Simulation summary

| formula | system | theory | remark | lower bound on the uptake rate on Ru(0001) relative to that on SiO₂ at 150 °C, as log10 | upper bound for the uptake rate on Ru(0001) relative to that on SiO₂, as log10, at 150 °C |
|---|---|---|---|---|---|
| pristine Ru(0001) compared to a-SiO₂ with a surface OH density of 4.1 per nm² | initial uptake of (2,4-dimethylpentadienyl)(ethylcyclopentadienyl)ruthenium after the inhibitor acetylacetone (enol) (100 Pa; a full layer wherever it stays), precursor supplied at 10 Pa | transition-state theory on optB88-vdW//r2SCAN+rVV10 (no better than guessing on published processes) | r2SCAN+rVV10 missed its lab check on sticking probabilities; first steps on ideal surfaces, not a film's selectivity; one patch of a glass that a learned potential made; the limits are for a further step that takes 1 s or no time; the slab has a lower form; this approach missed its lab check on selectivity; uptake on Ru(0001) may be too high; uptake on SiO2 is rough | -9.7 | -5.4 |